Calculated properties

## bixbyite In2O3 (Ia-3, cubic), Mg(In), charge 0, spin 1/2, on the In site with 6 O at a mean 2.19 Å, about C2 symmetry, nucleus: In with 6 O at 2.17 to 2.23 Å, 2.23 Å from the atom with the most spin, mean of 2 alike
PBEsol on HSE06 geometries results
remark: a lower, rearranged state exists
quadrupole coupling eQVzz/h of ¹¹⁵In: 144 MHz
net spin on the atom (in its Voronoi cell): -0.003 electrons